According to DFT-PBEsol, Zn substituting for In (Zn_{In}) in InPb2I5 (space group Fmmm, #69) (sublattice concentration 1/4) (remark: doubtful) has a theoretical widest band gap in the vicinity of the Fermi level of 0.915 eV.
At the r2SCANh level, MgCdSSe (space group Cm) shows a theoretical widest band gap in the vicinity of the Fermi level of 2.727 eV and a theoretical ε(lowest unoccupied) − ε(highest occupied) of 2.727 eV.